Calculated properties

crystal, space group, case, theory, remark, result, observed
hexagonal ordered In0.5Ga0.5S0.5Se0.5, P6_3mc, -, r2SCAN+D3(BJ), doubtful: it includes the strain energy of another functional's geometry, ΔE_f -0.67 eV/atom, -
orthorhombic H4O3Sr, Pmc2_1, -, PBE+D3(BJ), -, lattice parameter a 3.675 Å; b lattice parameter 6.131 Å; c-axis length 6.628 Å; density 3.106 g/cm^3; avg. NN distance r_NN 1.196 Å; mean interlayer spacing ⟨d⟩ 6.131 Å, -
Al2SeS, P-6m2, "Cl substituting for S, 1 in 18", HSEsol, -, computed width of the largest electronic gap close to E_F 1.428 eV; computed energy separation between the highest filled and lowest empty states 0.065 eV; total magnetization of the cell 1 μ_B; largest single-site spin moment (m_max) 0.006 μ_B, -
monoclinic ordered Ge0.5Si2.5N4, Pm, "neutral point defect Ge_Si (site 5 of 5), supercell size: 28 atoms, reference: pure elements", DFT-r2SCAN, doubtful: it includes the strain energy of another functional's geometry, formation enthalpy 2.79 eV, -
rhombohedral InO4ScZn, R3m, "neutral point defect Vac_O (next to 3 In and 1 Zn), supercell size: 28 atoms, reference: pure elements", DFT (LDA), -, formation enthalpy 4.69 eV, -
cubic Cs2F6MoTl(1 1 0) slab, Fm-3m, slab thickness = 13.5 Å, HSE06@PBE, -, CBM depth below vacuum 1.85 eV, -
tetragonal nickel selenide (NiSe), P4/nmm, "2D slab, 3-layer slab", DFT (LDA), -, density of states within about 0.2 eV of the Fermi energy 1.111 states/eV per atom, -
cubic cadmium telluride, F-43m, -, r2SCAN0, -, computed electronic band gap 2.61 eV, band gap = 1.5 eV (bulk)
monoclinic ordered In0.6Al0.4P0.2As0.8, Cm, -, rSCAN, -, computed width of the largest electronic gap close to E_F 0.942 eV; computed energy separation between the highest filled and lowest empty states 0.942 eV, -
tetragonal yttrium tetraboride (YB4), P4/mbm, "(1 0 0)-oriented surface, slab thickness = 10.6 Å", DFT-r2SCAN, doubtful: it includes the strain energy of another functional's geometry, surface energy per unit area 2.59 J m-2, -
trigonal PtSe4Ti, P-3m1, -, GFN1-xTB (tight binding), doubtful: it relaxed to a cell whose proportions differ from the given one's by over 8%, density of states within about 0.4 eV of the Fermi energy 0.921 states/eV per atom; C11 72.47 GPa; C12 77.78 GPa; C13 49.16 GPa; C33 116.8 GPa; C44 -92.10 GPa, -
ordered In0.5Al0.5Se, -, 2D slab, DFT-PBEsol, -, frequency of the highest optical mode at Γ in the computed cell 380.0 cm⁻¹, -
monoclinic MoNbSe4, Cm, "2D slab, 2-layer slab", r2SCAN+D3(BJ)-ATM, -, density of states within about 0.2 eV of the Fermi energy 0.543 states/eV per atom, -
monoclinic ordered GaTe0.5Se0.5, Cm, "2D slab, 1L nanosheet", DFT (LDA), doubtful, ionization potential 5.50 eV, -
hexagonal GeO4Ti, P6_3mc, -, DFT-PBEsol, -, atomic volume 22.6 Å³/atom, -
half-Heusler ScAuSn, F-43m, "(110) surface, 11.5 Å film", DFT (LDA), -, work function Φ 4.14 eV, -
ZrGeSi4N8, C2/m, -, DFT-PBE, -, electron band mass 0.34 m₀, -
rutile MgF2, P42/mnm, "(110) surface, 9.8 Å film", DFT-PBE, doubtful: it includes the strain energy of another functional's geometry, surface energy per unit area 0.59 J m-2, -
spinel MgGa2O4, Fd-3m, "neutral Mg vacancy, 28-atom cell", DFT-PBE, -, mean outward relaxation of the nearest neighbours around the defect 0.131 Å; maximum displacement of a host atom from its unrelaxed position 0.139 Å, -
trigonal SSeW, P-3m1, "2D slab, 1L nanosheet", PBE+D3(BJ), doubtful, CBM depth below vacuum 3.98 eV, -
NbS2Se2W, -, "neutral point defect Vac_W in a sheet, 36-atom supercell", DFT-PBEsol, -, distance between the outermost atomic planes 3.523 Å; mean outward relaxation of the nearest neighbours around the defect 0.005 Å; maximum displacement of a host atom from its unrelaxed position 0.275 Å, -
HfPd2, I4/mmm, "neutral Pd vacancy, under +2.4% of biaxial strain in the (001) plane, 27-atom cell, Pd-rich", revPBE, doubtful: it includes the strain energy of another functional's geometry, formation enthalpy 2.07 eV, -
cubic PdPtSi, F-43m, "neutral point defect Si_i, 24-atom supercell", DFT-PBE, -, density of states within about 0.4 eV of the Fermi energy 0.503 states/eV per atom, -
monoclinic Au2S3Sn, Cc, "neutral point defect Vac_Au (site 2 of 2), 36-atom supercell", DFT-r2SCAN, -, mean outward relaxation of the nearest neighbours around the defect -0.716 Å; maximum displacement of a host atom from its unrelaxed position 1.011 Å, -